When substitutional Ir on the Al site in α-Al₂O₃ (neutral charge state) is calculated with hybrid DFT (HSE06), the Ir–O distance to the 6 nearest O neighbors is 2.02 Å and the Ir–O bond-stretching stiffness for each of the 6 O atoms closest to Ir is 15.1 eV/Å².